PbGe7 in Amm2 was studied in DFT (PBE), where its bulk modulus equals 52 GPa. Within PBE0@PBE, a sheet of BiSbSe<sub>3</sub> is found to have a calculated smallest direct gap of 2.025 eV. trigonal ordered Al<sub>0.5</sub>Ga<sub>0.5</sub>P in P3m1, trigonal was studied in PBE+D3(BJ), where its hole mass (harmonic mean over directions) equals 0.311 m_e. cubic CoMo<sub>2</sub> in Fm-3m, cubic was studied in SevenNet-0 (machine-learned potential) (remark: without LO-TO splitting), where its top optical phonon equals 150 cm⁻¹.